DFT results

r2SCAN+rVV10 gives Ba2RuZnN (P4/mmm) a L* value of 80, a colour parameter a* of -2, a b* coordinate in CIELAB colour space of 9 and a metric chroma C*ab of 10.
r2SCAN+U+rVV10 gives CoMnO4 (P2/m) a conduction-band mass along the layers of 0.92 m_0, an electron density-of-states effective mass of 0.68 m_0, an effective density of states for electrons at T = 300 K of 1.4e+19 cm^-3, an energy offset of the next same-spin conduction band of 0.86 eV, a spin splitting between the conduction band edges of 0.20 eV and an effective hole mass of 3.1 m_0.
r2SCAN+U predicts that SrCoF6 (C2/m) has a paramagnetic Curie temperature θp of -5.9 K.
r²SCAN gives Mg2Cu4Zn3 (C2/m) a density of states at the Fermi level of 0.25 per eV per atom.
r2SCAN+rVV10 predicts that C12H14Cl2N6O4 (P-1) has a minimum C–Cl interatomic distance of 1.80 Å.
r²SCAN gives CePt5 (P6/mmm) a nearest-neighbour spacing d(Pt–Pt) of 2.69 Å and a minimum Ce–Pt interatomic distance of 3.11 Å.
r²SCAN gives Sr3CaAu6Sn4 (R-3m) a L* value of 80, a colour parameter a* of 1, a b* coordinate in CIELAB colour space of 0.00 and a metric chroma C*ab of 1.
r²SCAN gives the 57Fe Mössbauer spectrum of MoFeSi (F-43m) a Fe isomer shift relative to α-Fe of -0.35 mm/s and a Fe quadrupole splitting of 0.00 mm/s.
r²SCAN gives Sr3Ce2ThN6 (C2/m) an energy separation ΔE to the next valence band of 0.00 eV.
r²SCAN gives Sc2Pd3Ga2 (C2/m) a Ga 4p orbital occupancy per atom of 2.4 and a centre of gravity of the occupied Ga 4p states with respect to the Fermi energy of -3.16 eV.
r2SCAN+rVV10 gives C11H15ClN2O3S (P-1) a N 2p orbital occupancy per atom of 4.0, a band center ε_2p − E_VBM of occupied N states of -5.29 eV, a S 3p orbital occupancy per atom of 1.6, a band center ε_3p − E_VBM of occupied S states of -7.36 eV, a Cl 3p orbital occupancy per atom of 5.2 and a band center ε_3p − E_VBM of occupied Cl states of -2.02 eV.
r2SCAN+U predicts that Cs2RbUCl6 (Pmmn) has a site-projected magnetic moment of U of 2.71 μB.
r²SCAN predicts that U2Co2Al (P4/mbm) has a B0 of 109 GPa.
r²SCAN gives Fe2Sb3 (R-3c) a shear modulus G of 44.9 GPa, a modulus of elasticity of 111 GPa, a Poisson's ratio σ of 0.23, a density of 7.59 g/cm3, a bulk modulus of elasticity of 69.1 GPa and an AU of 0.52.
r²SCAN gives K2UB2O7 (C2/c) a splitting between the lowest and second-lowest conduction bands of 0.00 eV, an effective hole mass of 3.1 m_0, an effective hole mass for density of states calculations of 3.8 m_0, an effective density of states at the valence band edge at 300 K of 1.9e+20 cm^-3 and an energy separation ΔE to the next valence band of 0.00 eV.
r²SCAN gives LaYCo4B4 (P4/mmm) a reflectance (λ = 450 nm) of 40 %, a reflectance (λ = 550 nm) of 48 %, a reflectance (λ = 633 nm) of 51 % and a reflectance (λ = 650 nm) of 52 %.